r²SCAN+rVV10 gives Pd5Te (space group C2/m) a density of states within about 0.4 eV of the Fermi energy of 0.573 states/eV per atom.
PBEsol predicts that a neutral vacancy on the Sn sublattice in Y$_{10}$Sn$_3$As$_3$ (space group P-62m, hexagonal) (32-atom simulation cell) has a density of states within about 0.4 eV of the Fermi energy of 0.825 states/eV per atom.
r²SCAN-L gives neutral Ru on the Zr site in ZrRuPdGa (space group I-4m2, tetragonal) (32-atom simulation cell) a density of states within about 0.4 eV of the Fermi energy of 0.471 states/eV per atom.
r²SCAN+SOC gives an Al dopant on a Zn site in YRuZn$_2$ (space group I4/mmm, tetragonal) (on 1 of 16 sublattice sites) a density of states within about 0.4 eV of the Fermi energy of 0.374 states/eV per atom.